Computed values

formula & case & functional & remark & result \\
\hline
amorphous In-Ga mixed oxide with a molar In-to-Ga ratio of 3:1 & Ga atom (bonded to 4 O at 1.82 to 1.88 Å), defect-free, quenched sample 6 & LAK on r2SCAN geometries & such values missed their lab check; a learned potential made the glass & gallium-71 quadrupolar coupling C_Q 11.8 MHz \\
amorphous Ga-Zn mixed oxide with a molar Ga-to-Zn ratio of 5:1 & Ga atom (bonded to 4 O; 2.90 Å from the defect) at interstitial H (charge +1; as a hydroxyl; nearest metals Ga at 2.3 Å, Ga at 2.4 Å, Ga at 2.7 Å, Ga at 2.9 Å and Ga at 3.1 Å) & r2SCAN & such values missed their lab check; a learned potential made the glass; the sign means little, as η is near 1 & gallium-71 quadrupolar coupling C_Q -24.2 MHz; η (EFG) 0.93 \\
amorphous Ga-Zn oxide (Ga:Zn = 2:1) & Ga atom (bonded to 4 O; 2.50 Å from the defect) at an O vacancy (charge +2; the missing O was bonded to 3 Ga; nearest metals Ga at 2.0 Å, Ga at 2.5 Å, Ga at 3.1 Å, Ga at 3.5 Å and Ga at 3.5 Å) & HSE06 on r2SCAN geometries & such values missed their lab check; a learned potential made the glass & gallium-71 quadrupolar coupling C_Q 17.4 MHz \\
amorphous In-Ga-Zn oxide (In:Ga:Zn = 1:4:1) & Ga atom (bonded to 4 O; 3.28 Å from the defect) at interstitial H (charge -1; as H on metal; nearest metals Ga at 1.6 Å, Zn at 1.8 Å, Ga at 2.8 Å, Ga at 2.9 Å and Ga at 3.0 Å) & HSE06 on r2SCAN geometries & such values missed their lab check; a learned potential made the glass; usually not the lowest form at this charge & gallium-71 quadrupolar coupling C_Q 19.6 MHz \\
amorphous In-Ga mixed oxide with a molar In-to-Ga ratio of 1:2 & Ga atom (bonded to 5 O; 3.27 Å from the defect) at interstitial H (charge +1; as a hydroxyl; nearest metals Ga at 2.5 Å, In at 2.9 Å, In at 2.9 Å, Ga at 3.0 Å and Ga at 3.2 Å) & r2SCAN & such values missed their lab check; a learned potential made the glass; the structure isn't a minimum in HSE06 & gallium-71 quadrupolar coupling C_Q 22.3 MHz; η (EFG) 0.61 \\
amorphous Ga2O3 & Ga atom (bonded to 4 O at 1.81 to 1.93 Å), defect-free, quenched sample 5 & r2SCAN with semicore states & such values missed their lab check; a learned potential made the glass & gallium-71 quadrupolar coupling C_Q 32.9 MHz \\
amorphous In-Ga mixed oxide with a molar In-to-Ga ratio of 1:1 & Ga atom (bonded to 4 O; 3.31 Å from the defect) at an O vacancy holding two H (charge 0; as two H on metals; the missing O was bonded to 2 In and 2 Ga; nearest metals Ga at 2.2 Å, Ga at 2.2 Å, In at 2.3 Å, In at 2.8 Å and In at 3.4 Å) & HSE06 on r2SCAN geometries & such values missed their lab check; a learned potential made the glass & gallium-71 quadrupolar coupling C_Q -19.8 MHz \\
amorphous In-Ga mixed oxide with a molar In-to-Ga ratio of 1:5 & Ga atom (bonded to 5 O; 3.93 Å from the defect) at an O vacancy holding two H (charge 0; as two H on metals; the missing O was bonded to 1 In and 2 Ga; nearest metals Ga at 1.6 Å, Ga at 2.1 Å, In at 2.4 Å, Ga at 3.2 Å and Ga at 3.6 Å) & LAK on r2SCAN geometries & such values missed their lab check; a learned potential made the glass & gallium-71 quadrupolar coupling C_Q 8.4 MHz \\
amorphous Ga-Zn mixed oxide with a molar Ga-to-Zn ratio of 1:1 & Ga atom (bonded to 4 O; to 5 O without the defect; 3.44 Å from the defect) at an O vacancy holding one H (charge +1; as H on metal; the missing O was bonded to 1 Ga and 2 Zn; nearest metals Zn at 2.0 Å, Ga at 2.1 Å, Zn at 2.3 Å, Ga at 2.9 Å and Ga at 3.2 Å) & LAK on r2SCAN geometries & such values missed their lab check; a learned potential made the glass & gallium-71 quadrupolar coupling C_Q 18.5 MHz \\
amorphous In-Ga oxide (In:Ga = 2:1) & Ga atom (bonded to 5 O at 1.87 to 2.12 Å), defect-free, quenched sample 6 & LAK on r2SCAN geometries & such values missed their lab check; a learned potential made the glass & gallium-71 quadrupolar coupling C_Q 25.1 MHz \\
non-crystalline In–Ga–Zn oxide with [In]:[Ga]:[Zn] = 2:3:1 & Ga atom (bonded to 4 O; 2.93 Å from the defect) at an O vacancy holding two H (charge +2; as one H on metal and a hydroxyl; the missing O was bonded to 2 In and 1 Ga; nearest metals Ga at 1.8 Å, In at 2.1 Å, In at 2.5 Å, Ga at 2.9 Å and Zn at 3.1 Å) & HSE06 on r2SCAN geometries & such values missed their lab check; a learned potential made the glass & gallium-71 quadrupolar coupling C_Q 8.8 MHz \\
amorphous In-Ga-Zn oxide (In:Ga:Zn = 1:2:1) & Ga atom (bonded to 4 O; 3.23 Å from the defect) at an O vacancy holding one H (charge +1; as H on metal; the missing O was bonded to 1 In, 1 Ga and 1 Zn; nearest metals Zn at 2.0 Å, Ga at 2.0 Å, In at 2.9 Å, Ga at 3.1 Å and Ga at 3.2 Å) & HSE06 on r2SCAN geometries & such values missed their lab check; a learned potential made the glass & gallium-71 quadrupolar coupling C_Q 14.5 MHz \\
non-crystalline In–Ga–Zn oxide with [In]:[Ga]:[Zn] = 1:3:2 & Ga atom (bonded to 5 O at 1.85 to 2.33 Å), defect-free, quenched sample 8 & LAK on r2SCAN geometries & such values missed their lab check; a learned potential made the glass & gallium-71 quadrupolar coupling C_Q 10.5 MHz \\
non-crystalline In–Ga–Zn oxide with [In]:[Ga]:[Zn] = 1:1:4 & Ga atom (bonded to 4 O; 3.32 Å from the defect) at interstitial H (charge -1; as H on metal; nearest metals Zn at 1.6 Å, Ga at 2.2 Å, Ga at 2.6 Å, Ga at 3.0 Å and Zn at 3.1 Å) & LAK on r2SCAN geometries & such values missed their lab check; a learned potential made the glass; usually not the lowest form at this charge; includes a lasting rearrangement of the glass & gallium-71 quadrupolar coupling C_Q 14.0 MHz \\
non-crystalline In–Ga–Zn oxide with [In]:[Ga]:[Zn] = 1:1:2 & Ga atom (bonded to 4 O; 3.93 Å from the defect) at interstitial H (charge -1; as H on metal; nearest metals Ga at 1.6 Å, In at 2.2 Å, Zn at 2.6 Å, Zn at 2.7 Å and Ga at 3.6 Å) & HSE06 on r2SCAN geometries & such values missed their lab check; a learned potential made the glass; usually not the lowest form at this charge; includes a lasting rearrangement of the glass; the sign means little, as η is near 1 & gallium-71 quadrupolar coupling C_Q 8.2 MHz \\